Relaxed structures from a DFT study of HMe-amd adsorbed on Al-terminated NiAl(100)

They can include metastable forms and reference structures, such as a clean host or a free molecule. Learned potentials proposed many of the starting structures, and made any amorphous part.

A slab (Al48C4H10N2Ni36), relaxed in rev-vdW-DF2 with the first 48 atoms held:
100
Lattice="10.3862 0 0 -3.9947 9.5872 0 0 0 25" pbc="T T F"
Al 1.997 0.4 6
Al 5.992 1.198 6
Al -0.399 1.997 6
Al 3.595 2.796 6
Al 7.59 3.595 6
Al 1.198 4.394 6
Al 5.193 5.193 6
Al -1.198 5.992 6
Al 2.796 6.791 6
Al 6.791 7.59 6
Al 0.399 8.389 6
Al 4.394 9.188 6
Ni 0 0 7.44
Ni 3.995 0.799 7.44
Ni 7.989 1.598 7.44
Ni 1.598 2.397 7.44
Ni 5.593 3.196 7.44
Ni -0.799 3.995 7.44
Ni 3.196 4.794 7.44
Ni 7.19 5.593 7.44
Ni 0.799 6.392 7.44
Ni 4.794 7.19 7.44
Ni -1.598 7.989 7.44
Ni 2.397 8.788 7.44
Al 1.997 0.4 8.881
Al 5.992 1.198 8.881
Al -0.399 1.997 8.881
Al 3.595 2.796 8.881
Al 7.59 3.595 8.881
Al 1.198 4.394 8.881
Al 5.193 5.193 8.881
Al -1.198 5.992 8.881
Al 2.796 6.791 8.881
Al 6.791 7.59 8.881
Al 0.399 8.389 8.881
Al 4.394 9.188 8.881
Ni 0 0 10.321
Ni 3.995 0.799 10.321
Ni 7.989 1.598 10.321
Ni 1.598 2.397 10.321
Ni 5.593 3.196 10.321
Ni -0.799 3.995 10.321
Ni 3.196 4.794 10.321
Ni 7.19 5.593 10.321
Ni 0.799 6.392 10.321
Ni 4.794 7.19 10.321
Ni -1.598 7.989 10.321
Ni 2.397 8.788 10.321
Al 5.975 1.201 11.747
Al -0.367 2.007 11.737
Al 2.01 0.392 11.781
Al 3.581 2.8 11.77
Al 7.577 3.627 11.764
Al 1.171 4.385 11.764
Al 5.199 5.222 11.794
Al -1.22 5.965 11.782
Al 2.806 6.816 11.765
Al 6.796 7.557 11.806
Al 0.413 8.403 11.765
Al 4.407 9.148 11.756
Ni 8.022 1.585 13.037
Ni 10.379 0 13.237
Ni 5.575 3.201 13.22
Ni 3.147 4.833 13.154
Ni 0.794 6.398 13.184
Ni -1.546 7.955 13.187
Ni 4.004 0.829 13.294
Ni 1.608 2.374 13.28
Ni -0.859 3.967 13.326
Ni 2.416 8.836 13.268
Ni 7.167 5.535 13.431
Ni 4.813 7.214 13.367
Al 2.027 0.34 14.629
Al 6.009 1.228 14.588
Al -0.378 1.989 14.56
Al 3.564 2.854 14.626
Al 7.55 3.407 14.636
Al 1.198 4.421 14.589
Al 5.104 5.161 14.645
Al -1.167 5.989 14.646
Al 2.761 6.802 14.609
Al 0.426 8.381 14.624
Al 4.372 9.27 14.63
Al 6.85 7.631 14.661
N 7.118 1.951 16.099
C 8.165 0.893 16.368
N 9.534 1.563 16.485
H -0.19 0.793 16.683
H 5.672 3.212 16.968
C 6.405 2.46 17.299
H -1.239 3.497 17.267
C -0.66 2.602 17.529
H 0.403 2.883 17.544
H 2.903 9.143 17.503
C 7.87 0.061 17.61
H 4.636 8.856 17.707
H 5.849 1.662 17.816
H 7.083 2.94 18.021
H 9.429 2.235 18.523
H 7.849 0.633 18.555

A slab (Al48C4H10N2Ni36), relaxed in rev-vdW-DF2 with the first 48 atoms held:
100
Lattice="10.3862 0 0 -3.9947 9.5872 0 0 0 25" pbc="T T F"
Al 1.997 0.4 6
Al 5.992 1.198 6
Al -0.399 1.997 6
Al 3.595 2.796 6
Al 7.59 3.595 6
Al 1.198 4.394 6
Al 5.193 5.193 6
Al -1.198 5.992 6
Al 2.796 6.791 6
Al 6.791 7.59 6
Al 0.399 8.389 6
Al 4.394 9.188 6
Ni 0 0 7.44
Ni 3.995 0.799 7.44
Ni 7.989 1.598 7.44
Ni 1.598 2.397 7.44
Ni 5.593 3.196 7.44
Ni -0.799 3.995 7.44
Ni 3.196 4.794 7.44
Ni 7.19 5.593 7.44
Ni 0.799 6.392 7.44
Ni 4.794 7.19 7.44
Ni -1.598 7.989 7.44
Ni 2.397 8.788 7.44
Al 1.997 0.4 8.881
Al 5.992 1.198 8.881
Al -0.399 1.997 8.881
Al 3.595 2.796 8.881
Al 7.59 3.595 8.881
Al 1.198 4.394 8.881
Al 5.193 5.193 8.881
Al -1.198 5.992 8.881
Al 2.796 6.791 8.881
Al 6.791 7.59 8.881
Al 0.399 8.389 8.881
Al 4.394 9.188 8.881
Ni 0 0 10.321
Ni 3.995 0.799 10.321
Ni 7.989 1.598 10.321
Ni 1.598 2.397 10.321
Ni 5.593 3.196 10.321
Ni -0.799 3.995 10.321
Ni 3.196 4.794 10.321
Ni 7.19 5.593 10.321
Ni 0.799 6.392 10.321
Ni 4.794 7.19 10.321
Ni -1.598 7.989 10.321
Ni 2.397 8.788 10.321
Al 1.987 0.404 11.745
Al 6.033 1.195 11.74
Al 3.585 2.818 11.749
Al -0.419 2.006 11.769
Al 7.565 3.588 11.768
Al 1.194 4.429 11.787
Al 5.175 5.165 11.778
Al -1.197 6.023 11.768
Al 2.8 6.763 11.804
Al 6.801 7.603 11.772
Al 0.415 8.352 11.76
Al 4.406 9.175 11.78
Ni 4.039 0.786 13.043
Ni 1.578 2.414 13.202
Ni -0.857 4.049 13.164
Ni 7.173 5.596 13.193
Ni 4.844 7.127 13.222
Ni 0.024 0.043 13.273
Ni 7.999 1.592 13.291
Ni 5.548 3.137 13.294
Ni -1.57 8.056 13.281
Ni 2.394 8.774 13.282
Ni 3.178 4.722 13.373
Ni 0.788 6.431 13.365
Al 1.999 0.451 14.594
Al 6.028 1.178 14.591
Al -0.421 2.07 14.627
Al 3.557 2.622 14.599
Al 7.582 3.626 14.619
Al 1.117 4.375 14.628
Al -1.248 6.013 14.617
Al 2.84 6.783 14.64
Al 6.818 7.589 14.625
Al 4.444 9.132 14.575
Al 5.214 5.143 14.655
Al 0.384 8.493 14.659
N 3.104 1.191 16.082
C 4.151 0.145 16.386
N 5.467 0.932 16.542
H 5.233 1.865 16.919
H 1.804 2.599 16.966
H 2.734 8.915 17.103
C 2.486 1.798 17.288
C 6.48 0.341 17.449
H 7.391 0.956 17.405
H -1.18 8.456 17.473
C -0.192 8.919 17.627
H 0.522 8.095 17.767
H 1.898 1.07 17.869
H 3.244 2.249 17.954
H 6.114 0.297 18.485
H -0.232 9.503 18.565
